DFT results

Formula  Symmetry  System  Method  Remark  Result
manganese diphosphide (MnP2)  No. 191  -  DFT (PBEsol)  not the ground state  energy of formation 0.4 eV per atom
AgPS  No. 62  (001) plane strained biaxially by -1.2%  hybrid DFT (HSE06)  -  calculated smallest direct gap 1.065 eV; energy relative to the unstrained cell 1.570 meV/atom; mean in-plane stress, positive in tension -1.018 GPa